First-principles data

monoclinic hafnium dioxide (P2_1/c, #14), Nb_Hf-Sr_Hf associate, charge 0, spin 1/2, about C1 symmetry, nucleus: Nb with 7 O at 1.83 to 2.27 Å, part of the defect, 3.87 Å from the atom with the most spin by PBEsol on HSE06 geometries (remark: this charge is never the stable one) => net unpaired spin inside the atomic Voronoi polyhedron 0.000 electrons
4H-SiC (P63mc), vanadium (V, which isn't a vacancy) on Si's site next to a vacancy of C, 4H polytype, charge +1, spin 1, on the hexagonal site of C and the hexagonal site of Si, about C3v symmetry, nucleus: Si with 4 C at 1.88 to 1.91 Å, 5.23 Å from the atom with the most spin, mean of 6 alike by r²SCAN on HSE06 geometries => net unpaired spin inside the atomic Voronoi polyhedron 0.005 electrons